| Compound | Functional | Result |
|---|---|---|
| FeSe2(101) covered by InP(100) | r²SCAN+rVV10 | shortest distance across 2.46 Å |
| BeF2(10-10) covered by ScNi2(110) | r²SCAN+rVV10 | shortest distance across 2.04 Å; interface dipole 0.04 eV |
| c-BN(111)B covered by Cu3Al(100) | r²SCAN+rVV10 | shortest distance across 1.93 Å; interface dipole -1.56 eV |
| Bi2O2Se(101) covered by CuS(0001) | r²SCAN+rVV10 | shortest distance across 2.01 Å; interface dipole 1.16 eV |
| P63/mmc CuS(0001) on P21 Te2O5(001) | r²SCAN+rVV10 | shortest distance across 1.99 Å; interface dipole -0.36 eV |
| I41md NbAs(001) on P4/nmm NaMgAs(001) | r²SCAN+rVV10 | shortest distance across 2.88 Å; interface dipole 1.44 eV |
| Y3Al5O12(110) covered by NbSe3(001) | r²SCAN+rVV10 | shortest distance across 1.79 Å |
| GdAlO3(110) covered by Mo2C(010) | r²SCAN+rVV10 | shortest distance across 2.07 Å; interface dipole 1.30 eV |